DFT results

wurtzite GaN, Mo$_{i}$ center, μ$_{tot}$(q = +4) = 0 μB, μ$_{tot}$(q = +3) = 1 μB, q = +3 in a metastable atomic configuration / HSE06 (remark: from an extrapolated curve; such barriers missed their lab check, and real ones can be far lower) / electron capture barrier E$_b$ (classical, CCD, initial charge state q = +4) 0.40 eV